At the DFT (PBEsol) level, SiGe3O8 [P3m1] shows a volume per atom of 19.8 Å^3/atom.
According to WC, fcc thorium has a density of states within about 0.2 eV of the Fermi energy of 1.446 states/eV per atom and an average band velocity magnitude at E_F of 6.072 10⁵ m/s.
According to r2SCAN meta-GGA, the neutral V_Ga defect (site 2 of 4) in InGa4AlP6 [P3m1, trigonal] (36-atom cell) has a maximum local spin moment of 0.317 Bohr magnetons.
According to DFT (PBEsol), ordered Ga0.75Al0.25As (11-20) [P3m1, trigonal] (10.0 Å film) has a surface energy σ of 0.63 J/m^2.